Q: What does r²SCAN give for Zn on Hf's site near the interface of amorphous HfO2 on amorphous InGaZnO4 (5.5 Å into the amorphous HfO2 from interface 2, at a site bonded to 7 O) (remark: one site in one model; a metastable level in HSE06; the same calculation in HSE06 missed its lab check)?
A: The (-1/-2) charge transition level above the VBM of amorphous InGaZnO4 is 0.69 eV.

Q: What does LAK on r2SCAN geometries give for an O atom (bonded to 4 Zn; 3.28 Å from the defect) at an O vacancy holding one H (charge +1; as H on metal; the missing O was bonded to 1 In and 3 Zn; nearest metals In at 2.0 Å, Zn at 2.1 Å, Zn at 2.3 Å, Zn at 3.1 Å and Zn at 3.2 Å) in amorphous In-Zn mixed oxide with a molar In-to-Zn ratio of 1:5 (remark: such values missed their lab check; a learned potential made the glass)?
A: The ¹⁷O quadrupolar coupling constant C_Q is 4.18 MHz.

Q: What does HSE06 on r2SCAN+rVV10 geometries give for Si- and Ce-codoped o-Hf0.5Zr0.5O2 (Pca2₁), Si at 3.12% and Ce at 3.12% of the cation sublattice (0 GPa, Hf15Zr15SiCeO64 quasirandom supercell, single configuration) (remark: not checked against measurements)?
A: The calculated energy gap (counting any defect levels) is 4.0 eV.

Task: estimate the r²SCAN result for gold diffusing interstitially in theta-Al2O3 (path: the lowest for long-range travel along one line, charge +1) (remark: a rival form or path lies close; not checked against measurements).
Answer: migration volume ΔV_m = ∂E_m/∂P 1.1 Å³, slope of migration energy vs. tensile biaxial strain in the (001) plane -11 meV/% and strain derivative of the migration barrier for uniaxial stress along [100] (tensile strain positive) 34 meV/%

Q: What does DD-PBE0 on r2SCAN geometries give for sp²-bonded a-BN with one extra Co atom (charge state q = +2, electron chemical potential at midgap, average over the cells' most stable sites) (remark: not checked against measurements; the glass is a bond-switching model; the glass settled further in some cells)?
A: The solution energy relative to an isolated Co atom is -2.28 eV.

Q: What does DD-PBE0 on HSE06 geometries give for a defect pair of a vanadium atom occupying a silicon lattice site and a missing carbon atom in 4H-SiC (4H polytype, charge +2, spin 1/2, on the hexagonal site of C and the quasi-cubic site of Si, about Cs symmetry, nucleus: C with 4 Si at 1.86 to 1.97 Å, 2.85 Å from the atom with the most spin)?
A: The ¹³C isotropic hyperfine parameter a_iso is 11.1 MHz, the axial component b of the carbon-13 hyperfine tensor (A∥ = a + 2b) is 2.85 MHz and the site spin magnetisation (Voronoi-cell integration) is 0.021 electrons.

Q: What does PBEsol ΔSCF on r2SCAN+rVV10 geometries give for a surface Si atom (bonded to H and 3 Si, and to Co of the adsorbate; 0.1 Å below the adsorbate-free surface's top heavy atom) beside the adsorbed product of the step Si-H* + CoCp(CO)2 → Si-Co(CO)2* + CpH on Si(100)-(2×1), with one H on each dimer atom (coverage 0.85 per nm²) (remark: its lab check passed, but had no case like this; the product may have lower forms)?
A: The Si 2p3/2 BE (vs. E_vac of the adsorbate-free surface, one-point calibration to experiment) is 104.43 eV and the ΔE_B(Si 2p3/2) relative to the substrate line is 0.44 eV.

Q: What does r2SCAN+rVV10 give for Au_4 cluster supported on a MoTe2 monolayer (most stable structure that is 3D or stands on the surface)?
A: The shortest Au-Au distance in the cluster is 2.52 Å, the shortest distance to a surface Te atom is 2.53 Å, the cluster net charge from Bader analysis is -0.52 e, the Σm_Hirshfeld over the cluster atoms (spin only) is 0.0 μ_B and the cluster–substrate binding energy excluding the relaxation of the detached cluster (positive = bound) is 2.98 eV.

Q: What does HSE give for wurtzite GaN with Ca on 18.8% of the cation sites and compensating vacancies on 6.25% of the N sites (stress-free, one quasi-random Ga39Ca9N45 cell, single domain) (remark: not checked against measurements)?
A: The elastic constant C11 is 236 GPa, the elastic constant C12 is 101 GPa, the elastic constant C13 is 82 GPa, the elastic constant C33 is 240 GPa and the elastic constant C44 is 66 GPa.

Q: What does r2SCAN+rVV10 give for acetic acid adsorbed on bare amorphous HfO2 (coverage 0.84 per nm², intact) (remark: one small patch, and a learned potential made the glass; at best metastable, as a reacted form is lower in r2SCAN+rVV10)?
A: The Q_Bader(adsorbate), net is -0.01 e and the adsorption-induced vacuum level shift is -0.47 eV.

Q: What does HSE06-D3(BJ)//r2SCAN+rVV10 give for the etch step *GaBr + HBr(g) → *GaBr-Br + H (on 1 As), where Br is shared with Ga (HBr splitting its H-Br bond; once the site has reacted with 1 HBr) on unpassivated GaAs(110) surface (periodic slab with a lateral area of 1.35 nm²) (remark: not checked against measurements)?
A: The reactant adsorption energy (negative if bound) is -0.80 eV and the reaction energy ΔE_r (product relative to isolated reactants) is -0.49 eV.

Q: What does r²SCAN give for vacancy-assisted iron migration in C1 Hf1 [Fm-3m] (C-site substitutional–vacancy pair, vacancy also on the C site) (remark: not checked against measurements)?
A: The vacancy–solute binding energy, positive for attraction is 0.15 eV.

Q: What does rev-vdW-DF2 give for the elementary step CH2CH* + O* → CH2C* + OH* on Ir(100) (remark: not checked against measurements)?
A: The energy of reaction with all species adsorbed separately is -0.24 eV.

Task: estimate the r2SCAN+rVV10 result for Y- and Mo-codoped o-ZrO2 (Pca2₁), Y at 6.25% and Mo at 3.12% of the cation sublattice (0 GPa, Zr29Y2MoO64 quasirandom supercell, single configuration) (remark: not checked against measurements).
Answer: a lattice parameter 5.283 Å, lattice parameter b 5.074 Å and c 5.096 Å

Q: What does optB88-vdW//rev-vdW-DF2 give for the reaction 3 HfI4(g) + 4 (CH3)2NNH2(g) → Hf3N4(s) + 4 CH3NCH2(g) + 12 HI(g) (remark: this method missed its lab check, putting depositions too far uphill)?
A: The ΔE_rxn (electronic) is 5.22 eV, the Gibbs free energy of reaction at 200 °C and 1 bar partial pressure of each gas is -2.38 eV, the Gibbs free energy of reaction at 300 °C and 1 bar partial pressure of each gas is -3.56 eV and the Gibbs free energy of reaction at 400 °C and 1 bar partial pressure of each gas is -4.75 eV.

Task: estimate the r2SCAN ΔSCF on r2SCAN+rVV10 geometries result for a surface Ni atom (bonded to 5 Si, and to I and Ti of the adsorbate; level with the adsorbate-free surface's top heavy atom) beside intact adsorbed TiI4 on bare NiSi (010) substrate (Pnma axes, b < a, c) (at a coverage of 0.89/nm²) (remark: its lab check passed, but had no case like this; the thin slab distorts; the surface is metastable, as it has a lower form; partly dissociated, with a bond stretched by over 18%; its calibration, in a metal, may not carry over; at best metastable, as a reacted form is lower).
Answer: BE(Ni 2p3/2) relative to the Fermi edge with single-line experimental calibration 852.71 eV